Simulation summary

Crystal; Symmetry; Theory; D_calc [g/cc]; Average nearest-neighbor distance ⟨d_NN⟩ [Å]; a-axis length [Å]; Cell length c [Å]; Mean Sn-site bond distance (CN = 6) [Å]
In2Sn2O5; #164; r2SCAN+rVV10; 6.970; 2.306; 3.387; 13.12; 2.515